formula, space group, system, functional, work function Φ [eV], measured
LaNi₂P₂, "I4/mmm, #139", "(0 0 1) face, NM calculation", DFT-r2SCAN, 1.86, -
Fe4Ni5Al10, I4/m, "(120) surface, no spin", DFT-PBEsol, 4.85, -
FeGa₄, "P4/mmm, #123", (1 1 1) face, DFT-r2SCAN, 4.57, -
Ti₂WAl, "Fm-3m, #225", (1 1 0) face, DFT-r2SCAN, 4.53, -
PbLa₂Sb₂Te₂Se, "P4/nmm, #129", (0 0 1) face, DFT-PBEsol, 4.34, -
PdAu₂, "Immm, #71", (0 5 1) face, DFT-r2SCAN, 5.21, -
CuAl, P213, (100) surface, DFT-r2SCAN, 4.39, -
ScZr₂C₂N, "Immm, #71", (1 5 0) face, DFT-r2SCAN, 3.42, -
LaNi₃, "R-3m, #166", (01-15) face, r2SCAN+rVV10, 2.99, -
NbPd₃, "P6₃/mmc, #194", (10-10) face, DFT-PBEsol, 4.89, -
platinum (Pt), -, (2 1 1) face, DFT-r2SCAN, 5.61, Pt (Fm-3m): work function 5.6 eV (approximate value)
Pt₂ZnAl, "P4/mmm, #123", (1 0 3) face, r2SCAN+rVV10, 4.74, -
U2Zr6P9, P-31m, (2-1-12) surface, DFT-r2SCAN, 3.89, -
TiV₂Tc₂, "P4/mmm, #123", (2 1 5) face, DFT-r2SCAN, 3.99, -
Ca3Ni3Au2, R-3m, "(0001) surface, no spin", DFT-r2SCAN, 3.07, -
Sr₂Pd₂Pt, "Immm, #71", (0 1 3) face, DFT-r2SCAN, 3.02, -
Nb₂Sb₃S₄, "P2₁/m, #11", (0 0 1) face, r2SCAN+D4, 6.08, -
LiTa₃Ru₄, "I4/mmm, #139", (1 0 2) face, DFT-r2SCAN, 3.96, -
LaPt2Si, I41/amd, (118) surface, DFT-r2SCAN, 3.70, -
Pd₂HfGa, "P6₃/mmc, #194", (10-12) face, DFT-PBEsol, 4.19, -
TaV₂ZnC₂, "P6₃/mmc, #194", (10-10) face, DFT-r2SCAN, 3.77, -
Sr₅NiCu₄, "Cmcm, #63", "(0 4 1) face, NM calculation", DFT-r2SCAN, 2.43, -
YNi2Si2, I4/mmm, "(105) surface, no spin", DFT-r2SCAN, 3.89, -
WSi, P213, (110) surface, DFT-r2SCAN, 4.87, -